[PBE] MnWSb2 (P-3m1), under 3 GPa: calculated band gap E_g = 0.00 eV